At the optB86b-vdW level, the (100) surface of Li2PbGeSe4 (I-42m) (6.8 Å film) shows an ionization potential of 6.1 eV.

According to HSE06, a (100)-oriented surface of MgGaNO (Pca2₁) (t_film = 5.6 Å) has an ionization potential of 5.7 eV.

At the TPSS level, the (11-20) surface of anti-CdCl2-type Cs2O (R-3m) (12.4 Å film) shows an ionization potential of 2.0 eV.

At the HISS level, a (100)-oriented surface of ordered CdSn₀.₅Si₀.₅P₂ (I4̄) (t_film = 14.4 Å) shows an ionization potential of 5.5 eV.

At the TM level, a sheet of MnS2 shows an ionization potential of 5.8 eV.

According to r²SCAN, a (010)-oriented surface of Ge₃SiC (Cm) (t_film = 5.5 Å) has an ionization potential of 4.7 eV.

According to r²SCAN+rVV10, a sheet of WMoS3Se (C2/m) (1 layer) (remark: doubtful) has an ionization potential of 5.7 eV.

According to r²SCAN+rVV10, a freestanding sheet of GeBiSbTe₄ (C2/m) (2 layers thick) has an ionization potential of 4.9 eV.